We ran LAK on r²SCAN geometries on an O atom (neighbours Ga at 1.87 Å (which has 4 O), In at 2.11 Å (4 O), In at 2.13 Å (5 O); 3.18 Å from the defect) at an O vacancy (charge +1; the missing O was bonded to 3 In and 1 Ga; nearest metals In at 2.0 Å, In at 2.3 Å, In at 2.5 Å, Ga at 2.7 Å and Zn at 3.5 Å) in amorphous InGaZnO4 of low density (4.75 g/cm³) (remark: a learned potential made the glass; this form is never the stable one in HSE06) and found that its s-projected atomic spin population (PAW sphere) is 0.004 electrons and its p-electron spin moment of the atom within its PAW sphere is 0.063 electrons.